{"compound": "4H-silicon carbide", "space_group": "P6_3mc, no. 186", "system": "nearest-neighbor N_i–N_i pair, minimum-energy configuration at every charge state", "method": "DFT-HSE06", "remark": "it may have changed its form; not checked against measurements", "formation enthalpy change of the defect in charge state 0 with +2% equibiaxial strain in the (001) plane [meV]": -1034}
{"compound": "rhombohedral perovskite LAO", "system": "Sn_Al, minimum-energy configuration at every charge state", "method": "DFT-HSE06", "remark": "rough, as the host's stress is far from linear; it may have changed its form; not checked against measurements", "strain-induced shift in formation energy under +2% in-plane biaxial strain on (001), q = -1, EF = E_VBM [meV]": -1450}